First-principles data

1. L12 PtCu3, +2.4% biaxial strain parallel to (001): SevenNet-0 (machine-learned potential) lowest optical phonon frequency at Γ (imaginary shown as negative) 94.00 cm⁻¹